Nb on Hf's site next to Si on Hf's site in monoclinic HfO2 [P21/c] (charge 0, spin 1/2, about C1 symmetry, nucleus: Hf with 7 O at 2.05 to 2.25 Å, 3.42 Å from the atom with the most spin) was studied in HSE06 (remark: hardly checked against measurements for such a metal; the isotropic part lacks core polarization), where its smallest-magnitude principal value of the ¹⁷⁷Hf hyperfine tensor equals 11.7 MHz, its ¹⁷⁷Hf principal hyperfine coupling constant (middle by magnitude) equals 12.3 MHz and its hafnium-177 hyperfine interaction tensor eigenvalue farthest from zero equals 12.7 MHz.